{"formula": "diamond-cubic germanium", "sg": "Fd-3m, #227", "case": "N–Si complex (N(Ge)–Si(Ge)), at the measured lattice, charge -1", "xc": "r2SCAN", "remark": "such values missed their lab check; one k-point can split like atoms by about 0.3 eV", "initial-state shift in Ge 2p core-electron binding energy (ΔCEBE) from its perfect-crystal value, for a single atom 4.1 Å from the defect center [eV]": -0.05, "Ge 2p core-electron binding energy shift ΔCEBE referenced to defect-free bulk (initial-state model, mean of 2 atoms at a distance of 4.6 Å from the defect centre) [eV]": -0.46, "Ge 2p core-electron binding energy shift ΔCEBE referenced to defect-free bulk (initial-state model, mean of 2 atoms at a distance of 4.8 Å from the defect centre) [eV]": 0.01, "initial-state shift in Ge 2p core-electron binding energy (ΔCEBE) from its perfect-crystal value, for a single atom 5.3 Å from the defect center [eV]": -0.48}